Computed values

* InGaAs₂ (space group Pmm2): PBEsol formation enthalpy 0.0 eV/atom
* Au₂AlGaO₄ (space group R3̄m): r2SCAN directional harmonic mean hole mass ⟨1/mh*⟩⁻¹ 0.406 m0, G_Hill 67.95 GPa, VRH Young's modulus 181.8 GPa, C11 294.6 GPa, C12 105.4 GPa